Computed values

DFT-r2SCAN gives orthorhombic ErPt [Cmcm] a formation energy of -1.43 eV atom⁻¹. When ErPt (phase not stated) is measured, the formation enthalpy is -237 kJ/mol (298 K, high temperature calorimetry).
DFT-PBE gives the tetragonal La2AlGe(001) surface [I-4m2] an E_surf of 0.53 J/m^2.
DFT-HSE06 predicts that tetragonal lithium zinc thiophosphate [I-4] has a theoretical minimum direct energy gap of 4.26 eV.
r2SCAN+rVV10 gives Ca2MgH2O2 [I4/mmm] a formation energy of -1.91 eV atom⁻¹.